Computed values

polar orthorhombic (Pca21) Hf0.5Zr0.5O2 with Sc on 12.5% of the cation sites and Mo on 6.25% of the cation sites, stress-free, one quasi-random Hf13Zr13Sc4Mo2O64 cell, uniform polarization reversal with the polar and spacer layers swapping roles | PBEsol (remark: the same calculation in r2SCAN+rVV10 missed its lab check; another path to the same state is lower; real films switch at far lower fields) | E_c,int from the path's maximum slope, forward direction 10.4 MV/cm | theoretical intrinsic coercivity from the steepest slope of the polarization-reversal path, backward 12.2 MV/cm
HfO₂:Ti (Pca2₁, Ti on 12.5% of cation sites), ε = -2% (biaxial), (111) film, Hf₂₈Ti₄O₆₄ SQS supercell, uniform P reversal, spacer and polar layers trading places | LDA (remark: the same calculation in r2SCAN+rVV10 missed its lab check; real films switch at far lower fields) | E_c,int from the path's maximum slope, forward direction 14.6 MV/cm | theoretical intrinsic coercivity from the steepest slope of the polarization-reversal path, backward 12.7 MV/cm
polar orthorhombic (Pca21) HfO₂ with Y on 6.25% of the cation sites and compensating vacancies on 1.56% of the O sites, (111) film, +3% biaxial strain, Hf₃₀Y₂O₆₃ SQS cell, homogeneous polarization switching via Pbcm with O crossing the cation planes | LDA (remark: the same calculation in r2SCAN+rVV10 missed its lab check; real films switch at far lower fields) | E_c,int from the path's maximum slope, forward direction 22.7 MV/cm | theoretical intrinsic coercivity from the steepest slope of the polarization-reversal path, backward 20.8 MV/cm
polar Pca2₁ ZrO₂ with cation-site fractions of 6.25% La and 6.25% Nb, (001) film, -2% biaxial strain, Zr₂₈La₂Nb₂O₆₄ SQS cell, homogeneous polarization switching via Pbcm with O crossing the cation planes | r2SCAN+rVV10 (remark: this method missed its lab check; real films switch at far lower fields) | E_c,int from the path's maximum slope, forward direction 12.7 MV/cm | theoretical intrinsic coercivity from the steepest slope of the polarization-reversal path, backward 11.6 MV/cm
w-Al₀.₇₅Sc₀.₂₅N with 6.25% Zr and 2.08% compensating vacancies on the cation sublattice, film orientation (0001), biaxial strain 0%, one Al₃₂Sc₁₂Zr₃N₄₈ SQS, switching path: uniform, via layered hexagonal | PBEsol (remark: the same calculation in r2SCAN+rVV10 missed its lab check; real films switch at far lower fields) | E_c,int from the path's maximum slope, forward direction 17.0 MV/cm | theoretical intrinsic coercivity from the steepest slope of the polarization-reversal path, backward 16.5 MV/cm
polar orthorhombic (Pca21) Hf0.5Zr0.5O2 with Sr on 3.12% of the cation sites, compensating vacancies on 1.56% of the O sites and uncompensated vacancies on 1.56% of the O sites, stress-free, one quasi-random Zr16Hf15SrO62 cell, uniform polarization reversal with the polar and spacer layers swapping roles | r²SCAN (remark: the same calculation in r2SCAN+rVV10 missed its lab check; real films switch at far lower fields) | E_c,int from the path's maximum slope, forward direction 9.9 MV/cm | theoretical intrinsic coercivity from the steepest slope of the polarization-reversal path, backward 8.6 MV/cm
Sr-Zr co-doped wurtzite GaN with 25% Sr and 25% Zr on the cation sites, σ = 0, Ga₂₄Sr₁₂Zr₁₂N₄₈ SQS (one configuration), homogeneous P reversal, wurtzite → h-BN-like → inverted wurtzite | LDA (remark: the same calculation in r2SCAN+rVV10 missed its lab check; real films switch at far lower fields) | E_c,int from the path's maximum slope, forward direction 26.8 MV/cm | theoretical intrinsic coercivity from the steepest slope of the polarization-reversal path, backward 19.4 MV/cm
polar orthorhombic ZrO₂ (space group Pca2_1) with 12.5% of the cations replaced by Gd and 6.25% of the anions replaced by F, cell relaxed to zero stress, single Zr₂₈Gd₄O₆₀F₄ SQS, all units switched together through Pbcm, oxygen penetrating the cation planes | r²SCAN (remark: the same calculation in r2SCAN+rVV10 missed its lab check; real films switch at far lower fields) | E_c,int from the path's maximum slope, forward direction 14.1 MV/cm | theoretical intrinsic coercivity from the steepest slope of the polarization-reversal path, backward 14.1 MV/cm
wz-AlN with Y on 16.7% of all cation sites, ordered into alternate cation layers along c, free of stress, Al₄₀Y₈N₄₈ per cell, coherent 180° polarization switching through the hexagonal layered form | r2SCAN+rVV10 (remark: this method missed its lab check; real films switch at far lower fields) | E_c,int from the path's maximum slope, forward direction 30.5 MV/cm | theoretical intrinsic coercivity from the steepest slope of the polarization-reversal path, backward 30.5 MV/cm
wz-ZnO with a cation-site Cd concentration of 8.33%, film orientation (0001), biaxial strain +1%, one Zn₄₄Cd₄O₄₈ SQS, switching path: uniform, via layered hexagonal | r²SCAN (remark: the same calculation in r2SCAN+rVV10 missed its lab check; real films switch at far lower fields) | E_c,int from the path's maximum slope, forward direction 23.0 MV/cm | theoretical intrinsic coercivity from the steepest slope of the polarization-reversal path, backward 23.0 MV/cm
polar Pca2₁ HfO₂ with cation-site fractions of 6.25% Al and 3.12% W, zero external stress, single Hf₂₉Al₂WO₆₄ SQS cell, concerted ferroelectric switching via tetragonal geometry | LDA (remark: the same calculation in r2SCAN+rVV10 missed its lab check; the tetragonal structure is distorted; real films switch at far lower fields) | E_c,int from the path's maximum slope, forward direction 10.4 MV/cm | theoretical intrinsic coercivity from the steepest slope of the polarization-reversal path, backward 13.4 MV/cm
Hf₀.₅Zr₀.₅O₂:Ce (Pca2₁, Ce on 12.5% of cation sites), (111) film, -2% biaxial strain, Hf₁₄Zr₁₄Ce₄O₆₄ SQS cell, homogeneous polarization switching via Pbcm with O crossing the cation planes | r2SCAN+rVV10 (remark: this method missed its lab check; real films switch at far lower fields) | E_c,int from the path's maximum slope, forward direction 14.3 MV/cm | theoretical intrinsic coercivity from the steepest slope of the polarization-reversal path, backward 13.3 MV/cm
polar orthorhombic (Pca21) Hf0.5Zr0.5O2 with La on 3.12% of the cation sites, Gd on 3.12% of the cation sites and compensating vacancies on 1.56% of the O sites, stress-free, one quasi-random Hf15Zr15LaGdO63 cell, uniform polarization reversal with the polar and spacer layers swapping roles | LDA (remark: the same calculation in r2SCAN+rVV10 missed its lab check; real films switch at far lower fields) | E_c,int from the path's maximum slope, forward direction 9.4 MV/cm | theoretical intrinsic coercivity from the steepest slope of the polarization-reversal path, backward 8.8 MV/cm
Li-Ta co-doped wurtzite GaN with 16.7% Li and 16.7% Ta on the cation sites, σ = 0, Ga₃₂Li₈Ta₈N₄₈ SQS (one configuration), homogeneous P reversal, wurtzite → h-BN-like → inverted wurtzite | PBEsol (remark: the same calculation in r2SCAN+rVV10 missed its lab check; real films switch at far lower fields) | E_c,int from the path's maximum slope, forward direction 14.6 MV/cm | theoretical intrinsic coercivity from the steepest slope of the polarization-reversal path, backward 16.6 MV/cm
polar Pca2₁ Hf₀.₅Zr₀.₅O₂ with cation-site fractions of 6.25% Y and 6.25% Ta, (001) layer under equibiaxial strain of -2%, one Hf₁₄Zr₁₄Y₂Ta₂O₆₄ special quasi-random cell, domain-wall-free polarization reversal through the tetragonal phase | PBEsol (remark: the same calculation in r2SCAN+rVV10 missed its lab check; real films switch at far lower fields) | E_c,int from the path's maximum slope, forward direction 12.8 MV/cm | theoretical intrinsic coercivity from the steepest slope of the polarization-reversal path, backward 12.5 MV/cm
polar orthorhombic (Pca21) HfO₂ with La on 6.25% of the cation sites and compensating vacancies on 1.56% of the O sites, ε = 0% (biaxial), (111) film, Hf₃₀La₂O₆₃ SQS supercell, uniform P reversal, spacer and polar layers trading places | r²SCAN (remark: the same calculation in r2SCAN+rVV10 missed its lab check; another path to the same state is lower; real films switch at far lower fields) | E_c,int from the path's maximum slope, forward direction 13.2 MV/cm | theoretical intrinsic coercivity from the steepest slope of the polarization-reversal path, backward 10.7 MV/cm